1. beta-plumbous oxide in Pbcm, orthorhombic: a photovoltaic cell's simulation (drift-diffusion, with HSE06's gap and AMSET on r2SCAN's bands) η_PV (450 nm laser illumination) 0.00 %
2. orthorhombic Zn2MgSe3 in Cmc21, orthorhombic: a photovoltaic cell's simulation (drift-diffusion, with HSE06's gap and AMSET on r2SCAN's bands) η_PV (450 nm laser illumination) 0.00 %
3. monoclinic TeS7 in P21, monoclinic, light: 450, lifetime: 1, gap: HSE06, bands: semilocal: a photovoltaic cell's simulation (drift-diffusion, with HSE06's gap and AMSET on r2SCAN's bands) η_PV (450 nm laser illumination) 57.7 %, open-circuit voltage under 450 nm laser illumination 1.97 V, short-circuit responsivity under a 450 nm laser 351 mA/W, fill factor under 450 nm laser illumination 84 %
4. tetragonal Zn3MgSe4 in I-42m, tetragonal: a photovoltaic cell's simulation (drift-diffusion, with HSE06's gap and AMSET on r2SCAN's bands) η_PV (450 nm laser illumination) 64.2 %, fill factor under 450 nm laser illumination 86 %, short-circuit responsivity under a 450 nm laser 358 mA/W, open-circuit voltage under 450 nm laser illumination 2.09 V